We ran rev-vdW-DF2 on the reaction Rh(cyclo[CCHCHCHCH])(CO)2* → Rh(CO)2* + cyclo[CCHCHCHCH]* on Rh(111) (remark: the saddle has no imaginary mode on a rigid slab) and found that its stretched Rh-C bond length in the TS geometry (bond breaking) is 2.94 angstrom, its net adsorbate charge at the transition state from Bader analysis is -0.69 e and its ZPE correction to E_a,fwd is -0.03 eV.